First-principles data

r2SCAN run on Ir2 Li1 P2 [P3121] finished: heat of formation = -0.64 eV atom⁻¹
HSE06 run on Mn1 O5 V4 [P-1] finished: HSE06 band gap = 2.81 eV
r2SCAN run on Al3 Fe1 [P63/mmc] finished: mass density = 4.04 g/cm³, energy above the convex hull of competing phases = 27 meV atom⁻¹, cohesive energy = 4.06 eV atom⁻¹, N(E_F) = 0.34 per eV per atom [experiment: Al3 Fe1 (C2/m): density = 3.89 g/cm³]
r2SCAN run on B1 Ge3 Mo2 Zr3 [P63/mcm] finished: mass density = 7.97 g/cm³, energy above the convex hull of competing phases = 43 meV atom⁻¹, cohesive energy = 5.82 eV atom⁻¹, N(E_F) = 0.44 per eV per atom
r2SCAN+U run on Ba1 Mn1 O2 [C2/c] finished: heat of formation = -2.41 eV atom⁻¹
r2SCAN run on Ag1 C4 Cu1 Rb2 [I4/mmm] finished: clamped-ion permittivity ε_∞ computed with the r2SCAN functional = 3.34
r2SCAN run on B4 Y1 [P4/mbm] finished: modulus of rigidity (G) = 149.1 GPa, tensile modulus = 352 GPa [experiment: Young's modulus = 350 GPa]
r2SCAN+rVV10 run on FrRaF3 [R-3c] finished: volume = 26.3 A^3/atom